DFT results

Compound & Space group & Theory & Remark & Energy relative to the Pca21 structure [meV/atom] \\
\hline
HfO2 & P42/nmc & r²SCAN & doubtful: it includes the strain energy of another functional's geometry & 26.68 \\